| formula | system | method | remark | result |
|---|---|---|---|---|
| otherwise clean 2×1-reconstructed Ge(001) under an in-plane strain of −1.5% | reaction Cl* + H* → HCl(g) (recombinative desorption) at neighbouring atoms of two dimers in one row (Ge-Cl and Ge-H), A = 2.48 nm² per surface cell | RPBE//r2SCAN+rVV10 | r2SCAN+rVV10 missed its lab check on barriers | activation energy 1.13 eV; reverse activation energy from the adsorbed products 0.04 eV; overall energy barrier including desorption (largest rise from any state to a later one) 1.13 eV |
| a-HfO$_{2}$ slab with 6.7 surface OH per nm² | reaction EtOH → OEt* + H* (by O-H scission; EtOH = ethanol), A = 1.19 nm² per cell | rev-vdW-DF2//r2SCAN+rVV10 | r2SCAN+rVV10 missed its lab check on barriers; one patch of a glass that a learned potential made | E$_{a}$ from the adsorbed state 0.55 eV; E$_{TS}$ − E(separated reactants) -0.49 eV |
| Si$_{0.5}$Ge$_{0.5}$(100)-(2×1), with one H on each dimer atom | etch step (*Si)2(*SiH)GeH + H2O(g) → (*Si)(*SiH)GeH(OH) + *SiH (H2O breaking the Ge-Si back bond), Ge site, starting bonds (Å): H 1.54, Si 2.40, Si 2.41, Si 2.44, cell 1.22 nm² | ωB97M-V//r2SCAN+rVV10 | r2SCAN+rVV10 missed its lab check on barriers; one random arrangement of the alloy | intrinsic activation energy (relative to the adsorbed reactant) 2.02 eV; transition-state energy vs. reactants at infinite separation 1.75 eV; reverse barrier 1.11 eV; overall barrier (largest rise from any state to a later one) 2.02 eV |
| Si(001) 2×1 surface without co-adsorbates | reaction I* + H* → HI(g) (recombinative desorption) at neighbouring atoms of two dimers in one row (Si-I and Si-H), A = 2.36 nm² per surface cell | rev-vdW-DF2//r2SCAN+rVV10 | r2SCAN+rVV10 missed its lab check on barriers; a bare dimer is flat rather than buckled in some state; no saddle was found; the reference surface relaxed to a lower form | activation energy 2.44 eV |
| fluorinated α-Al2O3(0001), with 10.2 F per nm² | ligand transfer F* + AlCl(CH3)2 → CH3* + AlFCl(CH3), which hands CH3 to a top Al atom (originally bonded to 2 O and 2 F), 1.37 nm² cell | ωB97M-V//r2SCAN+rVV10 | r2SCAN+rVV10 missed its lab check on barriers; a higher saddle may lie on the way; the starting site has a lower form | intrinsic activation energy (relative to the adsorbed reactant) 0.69 eV; transition-state energy vs. reactants at infinite separation -0.95 eV; reverse activation energy from the adsorbed products 0.50 eV; overall barrier including desorption (largest rise from any state to a later one) 1.33 eV |
| a-Ta$_{2}$O$_{5}$ (4.7 OH nm⁻²) with coadsorbed MoCl$_{4}$* + Cl* from MoCl$_{5}$ (one surface O abstracted by Mo in the relaxed structure) | reaction MoOCl4* + H2 → MoHOCl3* + HCl, A = 1.27 nm² per cell | ωB97M-V//r2SCAN+rVV10 | not checked against measurements; one patch of a glass that a learned potential made; the precursor's own reaction is doubtful; the reference surface relaxed to a lower form; the slab has a lower form | E$_{a}$ from the adsorbed state 1.30 eV; E$_{TS}$ − E(separated reactants) 1.18 eV; ΔE, separated reactants → adsorbed products 0.76 eV; ΔE$_{rxn}$ (separated reactants → separated products) 1.03 eV; energy cost of desorbing the volatile by-product 0.27 eV |
| stepped (0001) surface of 4H-SiC (bilayer step height), all other surface sites capped by H | reaction SiH3* → SiH2* + H* (decomposition of an adsorbed fragment; the group's H moves to a surface C atom that is two bonds from its site) at two neighbouring atoms of a step's edge (C-SiH3 and bare C), A = 2.62 nm² per surface cell | HSE06-D3(BJ)//r2SCAN+rVV10 | r2SCAN+rVV10 missed its lab check on barriers | activation energy 0.66 eV; reverse barrier 1.47 eV |
| Cl-covered α-cristobalite SiO$_{2}$(101) (Cl coverage 4.9 nm⁻²) | reaction SiMe3(NMe2) → SiMe3* + NMe2* (opening one of the surface's Si-O bonds; SiMe3(NMe2) = (dimethylamino)trimethylsilane), A = 1.63 nm² per cell | HSE06-D3(BJ)//r2SCAN+rVV10 | r2SCAN+rVV10 missed its lab check on barriers | E$_{a}$ from the adsorbed state 2.88 eV; E$_{TS}$ − E(separated reactants) 2.39 eV |